{"formula": "hydrolytic cleavage of the Si-C bond in aqueous Si(OH)3-CH3 (a cluster representing a low-k OSG dielectric)", "case": "direct mechanism in pure water, no adduct, 2 extra explicit H2O", "xc": "LC-ωPBE-D3(BJ)/SMD//B3LYP-D4", "remark": "this method missed its lab check", "Gibbs energy of activation at 25 °C taken as the largest increase from the reactants or any preceding minimum [kJ mol⁻¹]": 216.2, "log10 of the Eyring rate constant per bond (s⁻¹) in pure water at 25 °C": -25.1}
{"formula": "reaction SiF* → F* + Si* on Si-terminated NbSi2(10-12) precovered with 13.7 Si per nm²", "case": "lateral cell area: 1.53 nm²", "xc": "harmonic transition-state theory on optB88-vdW//rev-vdW-DF2", "remark": "the same calculation in rev-vdW-DF2 missed its lab check on clean surfaces' barriers; the surface itself rearranges; the layer has a lower arrangement that the search missed", "lg(k_fwd/s⁻¹) at 200 °C": 7.1, "lg(k_fwd/s⁻¹) at 300 °C": 8.1, "lg(k_fwd/s⁻¹) at 400 °C": 8.8, "300 °C reverse rate constant per site at unit coverages, log10(k/s⁻¹)": 3.0}
{"formula": "the reaction SiH3CH3* → CH3* + SiH3* on Si-terminated CoSi2(111) precovered with 6.3 CH2CHCH2 per nm²", "case": "1.12 nm² cell", "xc": "harmonic transition-state theory on rev-vdW-DF2", "remark": "this method missed its lab check on clean surfaces' barriers; the surface itself rearranges; the layer rearranges into a higher form than its reference, and a lower one may exist; the barrier may be too high, as the path starts above the reactants' lowest state; a structure isn't fully relaxed; the search may have missed a lower arrangement of the layer; the barrier may be too low, as DFT didn't follow the whole path", "300 °C reverse rate constant per site at unit coverages, log10(k/s⁻¹)": -5.4}
{"formula": "AlN(0001) with 75% OH and 25% H2O on the top-layer Al sites", "case": "O atom (in a molecule with no bond to the surface; bonded to 3 H; donating 3 H bonds to O) of intact adsorbed H2O, adsorbate coverage of 1.00 per nm²", "xc": "PBEsol ΔSCF on r2SCAN+rVV10 geometries", "remark": "its lab check passed, but had no case like this; the slab has an unscreened polarization field; the surface is metastable, as it has a lower form; the slab's own field lowers the top's lines by roughly 0.55 eV against the substrate's", "E_B(O 1s) (adsorbate-free surface E_vac = 0, calibrated to one experimental line) [eV]": 538.02}
{"formula": "RuSi", "sg": "#221", "case": "Nb incorporated on the Si sublattice", "xc": "RPBE on r2SCAN geometries", "remark": "not checked against measurements; may not be converged with the cell's size", "solution energy of Nb relative to bulk Nb and bulk Si [eV]": 1.04}
{"formula": "amorphous indium gallium zinc oxide with an atomic ratio of In:Ga:Zn = 3:1:1", "case": "Ga atom (bonded to 4 O at 1.80 to 1.85 Å), melt-quench model no. 5, without defects", "xc": "HSE06 on r2SCAN geometries", "remark": "such values missed their lab check; a learned potential made the glass", "⁷¹Ga quadrupolar coupling constant C_Q [MHz]": -17.3}
{"formula": "Au substituted at the Zr position in non-crystalline Cu50Zr50", "case": "unweighted average over sites", "xc": "PBEsol on r2SCAN geometries", "remark": "not checked against measurements; a learned potential made the glass; only 1 site gave a value", "substitutional formation energy referenced to bulk Au and bulk Zr [eV]": -0.50}
{"formula": "borophosphosilicate glass with three B and two P to 14 Si (modelled as Si28B6P4O75)", "case": "reaction Si-O + HBr → Si-Br + H-O of one molecule with one Si-O bond, at one 1.6 Å bond picked for a low product, with the attacked Si bonded to 4 O, and the leaving O to 1 B and 1 Si at an angle of 140° to the bond", "xc": "rev-vdW-DF2 on r2SCAN+rVV10 geometries", "remark": "the same calculation in r2SCAN+rVV10 missed its lab check on reaction energies; the glass is a bond-switching model", "ΔE_r with respect to the isolated gas molecule and the empty glass host (exothermic if < 0) [eV]": -0.04}